First-principles data

a-GaZnO (Ga:Zn = 2:1), O atom (neighbours Ga at 1.79 Å (which has 4 O), Ga at 1.85 Å (3 O), Zn at 1.95 Å (4 O); 2.83 Å from the defect) at an O vacancy holding one H (charge 0; as H on metal; the missing O was bonded to 2 Ga and 1 Zn; nearest metals Ga at 1.8 Å, Ga at 2.1 Å, Zn at 2.4 Å, Ga at 3.6 Å and Ga at 3.6 Å)
functional: r2SCAN meta-GGA
remark: a learned potential made the glass; it may ionize in a larger cell; this form is never the stable one in HSE06
N_s↑ − N_s↓ in the atom's PAW sphere: 0.007 electrons
atomic p spin population (PAW sphere): 0.037 electrons

amorphous form of InGaZnO4, In atom (neighbours O at 2.06, 2.06, 2.11 and 2.14 Å; nearest metal Ga at 3.02 Å; 2.18 Å from the defect) at an O vacancy (charge +1; the missing O was bonded to 3 In; nearest metals In at 1.9 Å, In at 2.0 Å, In at 2.2 Å, Zn at 3.1 Å and In at 3.2 Å)
functional: r2SCAN meta-GGA
remark: a learned potential made the glass; it may ionize in a larger cell; this form is never the stable one in HSE06
N_s↑ − N_s↓ in the atom's PAW sphere: 0.008 electrons
atomic p spin population (PAW sphere): 0.004 electrons
d spin density integrated over the atom's PAW sphere: 0.003 electrons

amorphous form of Ga2O3, O atom (neighbours Ga at 1.84 Å (which has 4 O), Ga at 1.85 Å (4 O), Ga at 2.09 Å (4 O); 2.84 Å from the defect) at an O vacancy holding one H (charge 0; as H on metal; the missing O was bonded to 3 Ga; nearest metals Ga at 1.8 Å, Ga at 1.8 Å, Ga at 2.5 Å, Ga at 3.1 Å and Ga at 3.4 Å)
functional: HSE06 on r2SCAN geometries
remark: a learned potential made the glass; this form is never the stable one in HSE06
N_s↑ − N_s↓ in the atom's PAW sphere: 0.011 electrons
atomic p spin population (PAW sphere): 0.050 electrons

a-GaZnO (Ga:Zn = 5:1), O atom (neighbours Ga at 1.88 Å (which has 4 O), Ga at 1.88 Å (4 O), Ga at 1.92 Å (3 O); 2.96 Å from the defect) at an O vacancy holding one H (charge 0; as H on metal; the missing O was bonded to 2 Ga and 1 Zn; nearest metals Ga at 1.6 Å, Ga at 1.8 Å, Zn at 2.2 Å, Ga at 2.9 Å and Ga at 3.1 Å)
functional: LAK on r2SCAN geometries
remark: a learned potential made the glass; it may ionize in a larger cell; this form is never the stable one in HSE06
N_s↑ − N_s↓ in the atom's PAW sphere: 0.007 electrons
atomic p spin population (PAW sphere): 0.058 electrons

a-InGaZnO (In:Ga:Zn = 1:4:1), Ga atom (neighbours O at 1.81, 1.86 and 1.87 Å; H at 1.62 Å; nearest metal Ga at 2.95 Å; 1.62 Å from the defect) at an O vacancy holding two H (charge +1; as two H on metals; the missing O was bonded to 3 Ga and 1 Zn; nearest metals Ga at 1.8 Å, Ga at 2.0 Å, Ga at 2.4 Å, Zn at 2.5 Å and Ga at 3.5 Å)
functional: r2SCAN meta-GGA
remark: a learned potential made the glass; the structure isn't a minimum in HSE06; this form is never the stable one in HSE06
N_s↑ − N_s↓ in the atom's PAW sphere: 0.001 electrons
atomic p spin population (PAW sphere): 0.003 electrons
d spin density integrated over the atom's PAW sphere: 0.001 electrons

a-InZnO (In:Zn = 1:5), In atom (neighbours O at 2.04, 2.09, 2.11, 2.26 and 2.28 Å; nearest metal Zn at 3.05 Å; 4.78 Å from the defect) at an O vacancy holding two H (charge +1; as two H on metals; the missing O was bonded to 4 Zn; nearest metals Zn at 1.8 Å, Zn at 1.9 Å, Zn at 2.3 Å, Zn at 2.4 Å and Zn at 3.1 Å)
functional: r2SCAN meta-GGA
remark: a learned potential made the glass; the structure isn't a minimum in HSE06; this form is never the stable one in HSE06
N_s↑ − N_s↓ in the atom's PAW sphere: -0.002 electrons
atomic p spin population (PAW sphere): -0.001 electrons
d spin density integrated over the atom's PAW sphere: 0.001 electrons

amorphous In-Ga-Zn oxide (In:Ga:Zn = 1:3:2), Zn atom (neighbours O at 1.95, 1.97, 2.05 and 2.43 Å; nearest metal Ga at 2.70 Å; 1.87 Å from the defect) at an O vacancy holding one H (charge 0; as H on metal; the missing O was bonded to 2 Ga and 1 Zn; nearest metals Ga at 1.7 Å, Zn at 1.9 Å, Ga at 1.9 Å, Ga at 2.9 Å and Zn at 3.5 Å)
functional: LAK on r2SCAN geometries
remark: a learned potential made the glass; this form is never the stable one in HSE06
N_s↑ − N_s↓ in the atom's PAW sphere: 0.036 electrons
atomic p spin population (PAW sphere): 0.050 electrons
d spin density integrated over the atom's PAW sphere: 0.017 electrons

a-GaZnO (Ga:Zn = 1:1), Ga atom (neighbours O at 1.83, 1.83, 1.85 and 1.85 Å; nearest metal Ga at 3.04 Å; 4.7 Å from the defect) at an O vacancy holding one H (charge 0; as H on metal; the missing O was bonded to 2 Ga and 1 Zn; nearest metals Ga at 1.6 Å, Ga at 2.0 Å, Zn at 2.2 Å, Ga at 3.3 Å and Ga at 3.5 Å)
functional: LAK on r2SCAN geometries
remark: a learned potential made the glass; it may ionize in a larger cell; this form is never the stable one in HSE06
N_s↑ − N_s↓ in the atom's PAW sphere: 0.004 electrons
atomic p spin population (PAW sphere): 0.002 electrons
d spin density integrated over the atom's PAW sphere: 0.001 electrons

a-InGaZnO (In:Ga:Zn = 3:1:2), O atom (neighbours Zn at 1.95 Å (which has 4 O), Zn at 2.00 Å (4 O), In at 2.14 Å (3 O), In at 2.25 Å (6 O); 3.32 Å from the defect) at an O vacancy (charge +1; the missing O was bonded to 1 In, 1 Ga and 2 Zn; nearest metals In at 1.8 Å, Zn at 2.2 Å, Zn at 2.6 Å, Ga at 3.0 Å and Ga at 3.6 Å)
functional: LAK on r2SCAN geometries
remark: a learned potential made the glass; this form is never the stable one in HSE06
N_s↑ − N_s↓ in the atom's PAW sphere: 0.005 electrons
atomic p spin population (PAW sphere): 0.053 electrons

a-InGaZnO (In:Ga:Zn = 1:1:4), Zn atom (neighbours O at 1.93, 1.93 and 2.04 Å; nearest metal Zn at 2.95 Å; 1.99 Å from the defect) at an O vacancy (charge +1; the missing O was bonded to 2 In and 2 Zn; nearest metals In at 1.7 Å, Zn at 2.0 Å, Zn at 2.3 Å, Ga at 3.0 Å and In at 3.1 Å)
functional: HSE06 on r2SCAN geometries
remark: a learned potential made the glass; this form is never the stable one in HSE06
N_s↑ − N_s↓ in the atom's PAW sphere: 0.017 electrons
atomic p spin population (PAW sphere): 0.022 electrons
d spin density integrated over the atom's PAW sphere: 0.013 electrons

a-InZnO (In:Zn = 1:1), O atom (neighbours Zn at 2.14 Å (which has 4 O), In at 2.22 Å (5 O), In at 2.26 Å (6 O), In at 2.28 Å (6 O); 3.08 Å from the defect) at an O vacancy (charge +1; the missing O was bonded to 4 In; nearest metals In at 1.9 Å, In at 2.2 Å, In at 2.7 Å, In at 2.7 Å and Zn at 3.1 Å)
functional: HSE06 on r2SCAN geometries
remark: a learned potential made the glass; it may ionize in a larger cell; this form is never the stable one in HSE06
N_s↑ − N_s↓ in the atom's PAW sphere: 0.006 electrons
atomic p spin population (PAW sphere): 0.045 electrons

amorphous In-Zn oxide (In:Zn = 1:2), In atom (neighbours O at 2.09, 2.16, 2.17 and 2.17 Å; nearest metal Zn at 2.99 Å; 1.67 Å from the defect) with the most spin in its sphere at an O vacancy (charge +1; the missing O was bonded to 2 In and 2 Zn; nearest metals In at 1.7 Å, Zn at 2.2 Å, Zn at 2.5 Å, In at 2.6 Å and Zn at 2.9 Å)
functional: r2SCAN meta-GGA
remark: a learned potential made the glass; it may ionize in a larger cell; this form is never the stable one in HSE06
N_s↑ − N_s↓ in the atom's PAW sphere: 0.086 electrons
atomic p spin population (PAW sphere): 0.080 electrons
d spin density integrated over the atom's PAW sphere: 0.009 electrons